First-principles data

hexagonal ordered Zr₀.₅Ti₀.₅ (P-6m2)
functional: DFT-r2SCAN
formation enthalpy: 0.10 eV/atom

tetragonal Co₂PdS₃ (P4₂/mmc)
functional: r2SCAN+rVV10 fit to orders
Weiss constant from a fit to ordered spin states: -830 K

orthorhombic-I zirconia (Pbca)
functional: derived from the RPA on formation and cohesion (on PBEsol's orbitals)
ΔEf per O atom (RPA): -5.44 eV

BaPtCl6 (P63/m)
functional: r2SCAN+rVV10
D_calc: 4.17 g/cm3
energy above the convex hull of competing phases: 89 meV/atom
energy of cohesion: 3.54 eV/atom